DFT results

At the DFT (PBEsol) level, the (110) face of monoclinic palladium silver oxide Pd4AgO8 (C2/m, no. 12) (10.4 Å thick layer) shows a work function Φ of 6.5 eV. According to HSE06 hybrid DFT, a neutral Hf monovacancy (site 1 of 4) in a sheet of TiHf4SSe9 (30 atoms/cell) (remark: doubtful) has a work function Φ of 6.3 eV. According to DFT-LDA, the (100) face of monoclinic Ag2CuIn4 intermetallic (C2/m, no. 12) (11.9 Å thick layer) (remark: doubtful) has a work function Φ of 4.2 eV. At the r2SCAN meta-GGA level, the (001) face of monoclinic Pt5PdCu6 intermetallic (P2/m, no. 10) (6.5 Å thick layer) shows a work function Φ of 5.3 eV. According to HSE06 hybrid DFT, the (10-10) surface of Y3PtIn3Sn2 (P-62m) (6.5 Å film) (remark: doubtful) has a work function Φ of 3.7 eV. According to DFT (PBEsol), the (100) face of tetragonal dysprosium cobalt silicide DyCo2Si2 (I4/mmm, no. 139) (7.7 Å thick layer) has a work function Φ of 4.2 eV. According to DFT (PBEsol), the (11-20) face of hexagonal TaCu2 intermetallic (P6/mmm, no. 191) (6.3 Å thick layer) has a work function Φ of 5.1 eV. According to rev-vdW-DF2, the (11-20) surface of Sn2Si7C (R3m) (7.7 Å film) has a work function Φ of 4.7 eV.